{"compound": "WSe2 stack of 6 layers with layer stacking AbA BcB CaC AbA CaC BcB, sites lettered from the bottom", "system": "sites lettered from the bottom, anions in capitals", "method": "HSE06 on r²SCAN+rVV10 geometries", "remark": "not checked against measurements", "share of the CBM partial charge density in layer 5 from the bottom [%]": 9, "share of the CBM partial charge density in layer 6 from the bottom [%]": 4}